{"compound": "a-Al2SiO5", "system": "one H2 molecule", "method": "transition-state theory on PBE0-D3(BJ) on r2SCAN+rVV10 geometries", "remark": "not checked against measurements; a learned potential made the glass; uncertain by an order of magnitude or more; a real film may be far more permeable", "log₁₀[P/(mol m⁻¹ s⁻¹ Pa⁻¹)] for the dilute gas at 25 °C, 5-cell median": -35.7, "log₁₀[P/(mol m⁻¹ s⁻¹ Pa⁻¹)] for the dilute gas at 200 °C, 5-cell median": -27.5, "log₁₀[P/(mol m⁻¹ s⁻¹ Pa⁻¹)] for the dilute gas at 400 °C, 5-cell median": -23.3, "log₁₀[P/(mol m⁻¹ s⁻¹ Pa⁻¹)] for the dilute gas at 900 °C, 5-cell median": -19.0}